Crystal & Symmetry & System & Theory & Result \\
\hline
CdHgTe2 & Cm & neutral Te vacancy (site 6 of 6), 36-atom cell, from the pure elements & r²SCAN & energy of formation 1.69 eV \\
WSiC2 & #156 & C(Si)^{0} (site 2 of 2), 32-atom supercell, elemental reference states & PET-OMat-S (machine-learned potential) & energy of formation 3.54 eV \\
Sn3HfO8 & #65 & - & SevenNet-0 (machine-learned potential) & formation energy per atom -2.15 eV per atom \\
ordered IrPtGe0.5Si1.5 & #6 & As(Si) (site 2 of 3), x_As = 16.7% & PBEsol & near-Fermi-level density of states (DOS, window half-width ≈ 0.4 eV) 0.204 states/eV per atom \\